Computed values

gaseous TeH(iBu); PBE0-D3(BJ); Te-H bond length (central atom to ligand) 1.658 Å; Te-C bond length (central atom to ligand) 2.161 Å; IAO charge on the central Te 0.12 e; Bader charge of the central Te atom 0.39 e